{"formula": "Sr2HfTiO6", "sg": "#87", "xc": "PBEsol+U", "remark": "doubtful: it includes the strain energy of another functional's geometry", "mixing energy relative to SrHfO3 and SrTiO3 in the I4/mcm structure [meV per atom]": 4.303}